crystal	space group	system	theory	remark	result
rhombohedral NOTi3	R3c	-	r2SCAN+rVV10	-	bulk modulus B 233 GPa
inverse spinel Mg2O4Ti	Imma	-	r2SCAN meta-GGA	-	net magnetic moment μ 0.00 μB per atom
triclinic AlO28Si7TcY7(011) surface	P1	-	r2SCAN meta-GGA	-	surface energy 1.24 J m-2
monoclinic CaO8PbV2	Cc	-	r2SCAN+U	-	shear modulus 38 GPa; Young's modulus E 102 GPa
cubic GeO6Sr2Ti	Fm-3m	-	r2SCAN meta-GGA	-	bulk modulus B 194 GPa
Zr3GeO8	I-42m	-	DFT (PBEsol)	-	density 6.04 g/cc
orthorhombic As2Pd8Sc2Si3	Cmce	-	r2SCAN meta-GGA	-	density 8.04 g/cc; energy relative to competing phases 50 meV/atom; cohesion energy 4.89 eV atom⁻¹; density of states at the Fermi level 0.31 per eV per atom
1T-S2Zr	-	-	r2SCAN+D4	-	shear modulus 23 GPa; Young's modulus E 57 GPa
Ni2Sn5	I4/mmm	-	DFT-LDA	-	bulk modulus B 90 GPa
trigonal In5O18Sc3Sn2Zn2	P3	-	r2SCAN meta-GGA	-	bulk modulus B 185 GPa
tetragonal AlLiP4	P41	-	r2SCAN meta-GGA	-	bulk modulus B 60 GPa
triclinic Ga7O28Si8Tc	P1	-	r2SCAN meta-GGA	-	bulk modulus B 121 GPa
trigonal Mg3N4Ti4(0001) surface	P-3m1	-	r2SCAN meta-GGA	-	adsorption energy of intact H2O (r²SCAN) -0.38 eV
hexagonal CsI3Mg	P63/mmc	-	r2SCAN+rVV10	-	average volume per atom 40.1 A^3/atom
triclinic BiNb5O15	P-1	-	r2SCAN meta-GGA	-	bulk modulus B 176 GPa
AlTaN2	P63mc	-	r2SCAN meta-GGA	-	shear modulus 129 GPa; Young's modulus E 335 GPa
orthorhombic BaBeMgTe3	Cmcm	-	r2SCAN meta-GGA	-	average volume per atom 29.9 A^3/atom
rock-salt PTm	-	-	r2SCAN meta-GGA	4f moments left out	net magnetic moment μ 0.00 μB per atom
Na3SbO	Cm	(001) surface	r2SCAN+rVV10	-	surface energy 0.41 J m-2
chalcopyrite MgP2Si	-	V_P center	the study of a defect in HSE06 (with r2SCAN's lattice and size correction)	-	donor level below the CBM (HSE06) 0.89 eV; EA − E_VBM of the defect (HSE06) 1.45 eV; depth of the deepest anion vacancy level from the nearest band edge (HSE06) 0.89 eV
Rb2LiCeF6	Fm-3m	-	r2SCAN+U	the magnetic order is undecided	highest magnetic moment on any atom 0.93 μ_B; net magnetization 0.07 T; E(lowest non-FM order) − E(FM) 0.0 meV per magnetic atom
tetragonal BeCaCdF4O4S	I-4m2	-	r2SCAN meta-GGA	-	average volume per atom 11.9 A^3/atom
CaSc2O4	Pnma	(302) surface	r2SCAN meta-GGA	-	surface energy 1.41 J m-2
BaLa6O4(PO4)4	P-1	(-211) surface, against: InP	HSE06, as a correction to r2SCAN	-	ionisation energy calculated with HSE06 7.43 eV; depth of the HSE06 conduction band minimum below the vacuum level 0.77 eV